Simulation summary

Calculations on one impact of a neutral 5 eV O atom on single layer of MoS2 (incident along the normal, aimed at a point 0.1 Å from the highest Mo atom, on a line that passes 1.77 Å from S at the top and 1.80 Å from S at the top, slab at 0 K) with r2SCAN molecular dynamics (remark: the total energy wasn't well conserved; one trajectory, not a mean) yield a maximum recoil energy Er,max of S slab atoms of 3.35 eV and a maximum recoil energy Er,max of Mo slab atoms of 1.23 eV.